{"formula": "HfZrTaVTe8", "sg": "#10", "xc": "PBE+D3(BJ)", "remark": "doubtful: the cell and its end members may not have kept one structure", "energy of mixing from HfZrTa2Te8 and HfZrV2Te8 in the P2/m structure [meV/atom]": -5.149}